First-principles data

When dissociative electron attachment to gas-phase IrO$_{2}$Br$_{2}$ yielding IrO$_{2}$Br⁻ + Br is calculated with ωB97M-V//ωB97X-D3(BJ) (remark: not checked against measurements), the thermochemical threshold energy at 0 K is -1.94 eV.

When the reaction SiH3* + H* → SiH2* + H2(g) (elimination from an adsorbed fragment; the group's H leaves with the other site's H) at the two atoms of one dimer (Ge-SiH3 and Ge-H) on 2×1-reconstructed Si(001), otherwise H-terminated (A = 2.36 nm² per surface cell) is calculated with RPBE//r²SCAN+rVV10 (remark: not checked against measurements; a spin crossing wasn't calculated; a structure isn't fully relaxed; its electronic state is in doubt; the path's product lies well above the lowest), the reverse barrier (from the adsorbed products) is 0.11 eV.

When the reactant complex of the gas-phase reaction Ru(C6H6)(chd) + Si(O)(OSiH3)3 → Ru(cyclo[CH2CHCHCHCHCH])(C6H6) + Si(OH)(OSiH3)3 (doublet; second reactant: a molecular model of a non-bridging oxygen, which is an Si-O radical; surface modeled: silica; chd: 1,3-cyclohexadiene) is calculated with PBE0-D3(BJ)//ωB97X-D3(BJ) (remark: not checked against measurements), the enthalpy at 298 K relative to the separated reactants is -199.1 kJ/mol.

When an N vacancy near the interface of SiO2 on GaN(1-100) (0.6 Å into the GaN from interface 2, at a site bonded to 3 Ga + 1 Si) is calculated with HSE06 (remark: one site in one model; the defect moves or rebonds away from this site; includes a wider rearrangement of the stack; not converged with the cell's size; this method missed its lab check), the transition level above valence band of GaN (+3/+1) is 1.32 eV, the transition level below conduction band of GaN (+3/+1) is 1.89 eV, the transition level above valence band of amorphous SiO2 (+3/+1) is 2.59 eV and the transition level below conduction band of amorphous SiO2 (+3/+1) is 4.89 eV.

We ran GGA-PBEsol on TiO$_{2}$ in its anatase form (orthorhombic Imma film, (100) orientation, biaxial strain of +0.5%) (remark: not checked against measurements) and found that its strain energy relative to the stress-free cell is 1.6 meV per formula unit and its mean in-plane stress (positive if tensile) is 1.4 GPa.

When outward diffusion of C at the Si-terminated NbSi2(10-12) surface (1.0 C atoms/nm², from its most stable site up to 2.15 Å deep to that on the surface) is calculated with r²SCAN+rVV10 on rescaled rev-vdW-DF2 geometries (remark: not checked against measurements; a host atom moved far off its site), the overall barrier (without zero-point energy) is 0.68 eV.

We ran a collision-limit estimate on PBE0-D3(BJ) on the gas-phase reaction Sn(NH2)(NMe2)3 → Sn(NH2)(NMe2)2 + NMe2 (remark: not checked against measurements) and found that its log10 of an upper bound on the high-pressure rate constant in s⁻¹ (200 °C) is -3.4, its log10 of an upper bound on the high-pressure rate constant in s⁻¹ (300 °C) is 0.7 and its log10 of an upper bound on the high-pressure rate constant in s⁻¹ (400 °C) is 3.6.

When a surface Ni atom (bonded to 4 Si, and to Cl of the adsorbate; 0.1 Å above the adsorbate-free surface's top heavy atom) beside reacted AlMeCl2 (split into AlCl2 (on Ni and Si) and CH3 (on Si)) on bare, unpassivated NiSi(010) (space group No. 62, Pnma setting, b shortest) (surface concentration Γ = 0.89 nm⁻²) is calculated with PBEsol ΔSCF on r²SCAN+rVV10 geometries (remark: its lab check passed, but had no case like this; the thin slab distorts; the surface is metastable, as it has a lower form; its calibration, in a metal, may not carry over; other products may be lower), the core-level Ni 2p3/2 binding energy (from the Fermi level, calibrated to one measured line) is 852.73 eV.

When gaseous [Sr(acac)2]2 (acac: acetylacetonato) is calculated with PBE0-D3(BJ), the shortest Sr-O distance (centre to ligand) is 2.396 Å, the longest Sr-O distance (centre to ligand) is 2.582 Å, the intrinsic atomic orbital charge on the central Sr is 1.80 e, the Bader charge on the central Sr is 1.69 e and the distance between the two central atoms is 3.611 Å.

We ran optB88-vdW//rev-vdW-DF2 on c-[C(CH$_{2}$)CHCHCHCH]* + O* → c-[C(CH)CHCHCHCH]* + OH* on Ir(111) (remark: the same calculation in rev-vdW-DF2 missed its lab check) and found that its activation barrier from the separately adsorbed reactants is 1.60 eV.

We ran RPBE//r²SCAN+rVV10 on the reaction PhNMe2 → C8H10N* + H* (by C-H scission; PhNMe2 = N,N-dimethylaniline) on bare Cu(111) (0.88 nm² cell) (remark: not checked against measurements) and found that its reaction energy (from the separated reactants to the adsorbed products, with the surface annealed) is 1.50 eV.

We ran r²SCAN-D4//ωB97X-D3(BJ) on dissociative electron ionisation of an isolated MoF$_{5}$(NH$_{2}$) molecule into MoF$_{4}$(NH$_{2}$)⁺, atomic fluorine and 2 outgoing electrons (remark: not checked against measurements) and found that its thermochemical threshold energy at 0 K is 12.73 eV.

We ran CCSD(T)//PBE0-D3(BJ) on the gas-phase reaction Fe(EtCp)2 → Fe(EtCp) + EtCp (remark: not checked against measurements; a ground state's spin is unsure) and found that its bond dissociation enthalpy at 298 K is 493.1 kJ/mol.

We ran r²SCAN on an In atom (bonded to 4 O; 3.70 Å from the defect) at an O vacancy holding one H (charge +1; as H on metal; the missing O was bonded to 1 In, 1 Ga and 1 Zn; nearest metals Ga at 1.8 Å, In at 2.0 Å, Zn at 2.8 Å, In at 3.4 Å and Zn at 3.7 Å) in amorphous In-Ga-Zn oxide (In:Ga:Zn = 5:1:6) (remark: not checked against measurements; a learned potential made the glass; without the cell's charged background, about 0.2 eV higher per unit of positive charge; with the core hole its sign may differ) and found that its initial-state In 1s binding-energy shift (relative to its element's mean in the defect-free film) is 0.49 eV and its initial-state In 1s binding-energy shift (relative to the same atom without the defect) is 0.04 eV.

We ran r²SCAN-D4//PBE0-D3(BJ) on the gas-phase reaction TiBr4 + SiH4 → TiHBr3 + SiH3Br (remark: not checked against measurements) and found that its activation enthalpy at 298 K (one step, from separated reactants) is 119.8 kJ/mol.

When anatase TiO$_{2}$ co-doped with 3 Ga and 3 Ta on Ti sites per 8 formula units (single stress-free SQS cell, P1, axes as in undistorted anatase, a ≤ b) is calculated with LDA (remark: not checked against measurements), the lattice constant a is 3.727 Å, the lattice constant b is 3.749 Å, the lattice constant c is 10.259 Å, the volume per formula unit is 35.84 Å³ and the largest deviation of a cell angle from 90° is 0.2 degrees.